Simulation summary

HISS run on interstitial O near the SiO2/Si0.75Ge0.25(001) interface, with Si0.75Ge0.25 strained to match Si, 3.7 Å into the amorphous SiO2 from interface 2, bonded to 1 O + 1 Si at charge 0, bonded to 2 Si at charge -2, Fermi level at the VBM of Si0.75Ge0.25, against O2 molecules (remark: one site in one model; the defect moves or rebonds away from this site; not checked against measurements) finished: formation energy, charge state -2 = 2.40 eV
r²SCAN on HSE06 geometries run on ordered Hf0.5Zr0.5O2 (space group Pc, monoclinic), rhodium on the hafnium site, polar orthorhombic phase, Hf and Zr in alternate (001) planes, charge -2, spin 1/2, about C1 symmetry, nucleus: Zr with 7 O at 1.96 to 2.29 Å, 3.49 Å from the atom with the most spin (remark: hardly checked against measurements for such a metal; the isotropic part lacks core polarization; in a test radical the isotropic part was over 25% off the all-electron value) finished: b(⁹¹Zr) (axial hf coupling, A∥ = a + 2b) = -0.51 MHz
r²SCAN+rVV10 run on hydroxylated HfO2(001) of the monoclinic phase, with 7.6 bridging OH groups per nm², reaction O-H* + O-Ti(OiPr)3* → (O)2Ti(OiPr)2* + iPrOH (later ligand exchange; following O-H* + Ti(OiPr)4 → O-Ti(OiPr)3* + iPrOH; the grafted Ti is bonded to two O and one OH of the surface), 1.06 nm² surface cell (remark: this method missed its lab check on barriers; the path ends above the lowest product, and the step's own rise may be far lower) finished: overall barrier for reaction and desorption, taken as the largest uphill energy difference from any earlier to any later state = 1.72 eV
PW6B95-D3(BJ)//ωB97X-D3(BJ) run on vapor-phase oxidative addition (OA) step Ir(CH2CHCH2)(CO)3 + CH4 → IrH(CH2CHCH2)(CH3)(CO)3 (remark: the same calculation in ωB97M-V missed its lab check on transition metals' reaction enthalpies) finished: 298 K reaction enthalpy = 80.4 kJ/mol
optB86b-vdW on r²SCAN geometries run on ZrC (space group Fm-3m, cubic), vacancy-mediated rhodium diffusion, on the Zr sublattice, in a pair with one Zr vacancy (remark: the same calculation in r2SCAN missed its lab check; a lower path may be missing) finished: Q at fixed vacancy concentration = 3.43 eV
rev-vdW-DF2//r²SCAN+rVV10 run on HBr adsorbed on Ge(100)-(2×1), with one SH and one H on each dimer, and every SH on the same side of the row, coverage 0.78 per nm², intact (remark: not checked against measurements) finished: E_ad (negative values indicate attraction to the surface) = -0.33 eV
rev-vdW-DF2 run on SOCl2 on Ir(111) precovered with 0.25 ML O in fcc sites, (2×2) cell, molecularly adsorbed at 0.98 per nm² (remark: at best metastable, as a reacted form is lower in r2SCAN+rVV10) finished: shortest bond from adsorbate S to surface Ir = 2.22 Å
r²SCAN+rVV10 run on borosilicate glass with an atomic ratio B:Si = 4:15 (modeled as Si30B8O72), reaction Si-O + NH3 → Si-NH2 + H-O of one molecule with one Si-O bond, at one 1.62 Å bond in a linkage with Si–O–B angle 126°, chosen for a low saddle-point energy, nearest neighbours 4 O for the attacked Si and 1 B plus 1 Si for the leaving O (remark: this method missed its lab check on reaction energies; the glass is a bond-switching model; other bonds change too) finished: product-state energy with the free molecule plus empty glass as the zero of energy (negative = more stable) = 0.27 eV
r²SCAN+rVV10 on r²SCAN geometries run on MoSi2 (space group I4/mmm, tetragonal), decohesion at a (001) layer of interstitial oxygen atoms, C11b, O areal density 2.44 atoms/nm², i.e. 1 per 4 primitive cells of the cleavage plane, no net charge, cleavage between layers separated by 1.33 Å, symmetric Si termination (remark: not checked against measurements) finished: change in the work of rigid separation from the pure host value, per oxygen atom = -2.24 eV, maximum traction under rigid separation (estimated at the r2SCAN peak-traction opening) = 30.8 GPa, relative change in peak traction compared with the pure crystal, estimated at the r2SCAN peak opening = -15.1 %
r²SCAN+rVV10 run on bond-switching model of amorphous SiO2 at normal density, reaction Si-O + HBr → Si-Br + H-O of one molecule with one Si-O bond, before reaction, molecule adjacent to a single bond of length 1.64 Å selected for low TS energy, target Si bound to 4 O, departing O bound to 2 Si with a bond angle of 113° (remark: the glass is a bond-switching model) finished: Si–O distance (attacked atom to leaving atom) = 1.65 Å, distance from the molecule-derived Br to the attacked Si site = 3.57 Å, d(Br_molecule–H_transferred) = 1.43 Å, leaving O–transferred H separation = 2.67 Å
r²SCAN+rVV10 run on freestanding (-111)-oriented monoclinic HfO2 (P21/c) thin film with a thickness of 6 cation layers, 2×1 cell, bare, 2 Y and 1 V_O per 87 Å² cell with Y substituted for Hf, dopants in the outermost cation layer (remark: not checked against measurements) finished: mean effective coordination number (ECoN) of Y = 5.45, avg. bond length (Y) = 2.253 Å, average q_Bader(Y) = 2.25 e, Y–Y NN distance = 3.90 Å, smallest separation between yttrium and a vacant oxygen site = 2.17 Å, avg. bond-vector change (far from dopants) = 0.01 Å
DD-PBE0 on HSE06 geometries run on h-BN (space group P63/mmc), O on N's site next to Si on B's site, at the measured lattice, charge -1, spin 1/2, about C1 symmetry, nucleus: Si with 2 N at 1.76 to 1.78 Å, part of the defect and with the most spin (remark: this charge is never the stable one) finished: Voronoi atomic spin population ρ = 0.488 electrons
binary-encounter-Bethe (BEB) theory on G0W0 levels//ωB97X-D3(BJ) run on gaseous TiCl3(NH3), name: amminetrichlorotitanium (remark: not checked against measurements) finished: total electron ionization cross section at 10 eV = 0.0920 Å², total electron ionization cross section at 12 eV = 0.421 Å², total electron ionization cross section at 15 eV = 3.07 Å², total electron ionization cross section at 20 eV = 7.15 Å², total electron ionization cross section at 30 eV = 12.6 Å², total electron ionization cross section at 50 eV = 16.7 Å²
B2GP-PLYP-D3(BJ)//ωB97X-D3(BJ) run on the gas-phase dissociation CoCp(vtms) → CoCp + SiMe3(vinyl), vtms: vinyltrimethylsilane (remark: not checked against measurements; spin-contaminated) finished: bond dissociation energy (BDE) at 0 K = 1.50 eV
r²SCAN+rVV10//rev-vdW-DF2 run on elementary step cyclo[C(O)CCH2CH2CHCCH2CH2]* + O* -> cyclo[C(O)CCHCH2CHCCH2CH2]* + OH* on the Pt(111) surface (remark: not checked against measurements) finished: energy of reaction with all species adsorbed separately = -0.47 eV
HSE06 run on Hf-site W near the a-HfO2/a-SiO2 interface, d = 0.3 Å from interface 2 into a-HfO2, local coordination 7 × O (remark: one site in one model; this method missed its lab check) finished: isotropic hyperfine coupling constant A_iso of the 183W nucleus with the most spin density, charge state 0 = -107.9 MHz